DFT results

| Crystal | Symmetry | experiment | Theory | Result |
|---|---|---|---|---|
| K₃AgNp₂O₉ | P3̄m1, No. 164 | - | r2SCAN shifted to the HSE06 gap | n(E ⊥ c) at 589 nm 2.46; refractive index along the c axis at 589 nm 2.57 |
| Cd₂AsCl | Pmma, No. 51 | - | r2SCAN+rVV10 shifted to the HSE06 gap | refractive index n along [100] at λ = 589 nm 2.63; nb(589 nm) 2.97; refractive index along the c axis at 589 nm 2.71 |
| TlBiCo2Cl8 | R-3 | - | r2SCAN+U+rVV10 shifted to the HSE06 gap | n(E ⊥ c) at 589 nm 2.02; refractive index along the c axis at 589 nm 2.05 |
| AgAsS₂ | P2₁/c, No. 14 | AgAsS2 (trechmannite, R-3): refractive index = 2.6 (single crystal, at 589 nm, in the basal plane) | r2SCAN+rVV10 shifted to the HSE06 gap | refractive index at 589 nm at 44° to the c axis 2.66; principal refractive index at 589 nm (38° from a) 3.00; nb(589 nm) 3.05 |
| Pb2AcUS6 | R3 | - | r2SCAN+rVV10 shifted to the HSE06 gap | n(E ⊥ c) at 589 nm 3.03; refractive index along the c axis at 589 nm 2.88 |
| phosphorus triiodide (PI₃) | P6₃, No. 173 | - | r2SCAN+rVV10 shifted to the HSE06 gap | n(E ⊥ c) at 589 nm 2.72; refractive index along the c axis at 589 nm 2.36 |
| BiGa₂AlSe₆ | C2/c, No. 15 | - | r2SCAN+rVV10 shifted to the HSE06 gap | refractive index at 589 nm nearly normal to the bc plane 2.73; nb(589 nm) 2.95; refractive index at 589 nm at 3° to the c axis 3.13 |
| Ba₂La₂NiTe₂O₁₂ | R3̄, No. 148 | - | r2SCAN+U shifted to the HSE06 gap | n(E ⊥ c) at 589 nm 2.05; refractive index along the c axis at 589 nm 2.00 |
| LaGaTe₂ | P2₁/m, No. 11 | - | r2SCAN+rVV10 shifted to the HSE06 gap | nb(589 nm) 4.27; refractive index at 589 nm at 3° to the c axis 4.53; refractive index at 589 nm nearly normal to the bc plane 4.92 |
| C₉H₈N₂O₇S | P1̄, No. 2 | - | r2SCAN+rVV10 shifted to the HSE06 gap | principal refractive index at 589 nm (32° from a) 1.59; RI at 589 nm (vibration direction 56° from b) 2.08; refractive index at 589 nm at 23° to the c axis 2.22 |
| CsCeAgS₃ | Cmcm, No. 63 | - | r2SCAN+rVV10 shifted to the HSE06 gap | refractive index n along [100] at λ = 589 nm 3.15; nb(589 nm) 2.43; refractive index along the c axis at 589 nm 3.38 |
| ThBrCl₃ | Cmcm, No. 63 | - | r2SCAN+rVV10 shifted to the HSE06 gap | refractive index n along [100] at λ = 589 nm 1.82; nb(589 nm) 1.99; refractive index along the c axis at 589 nm 1.91 |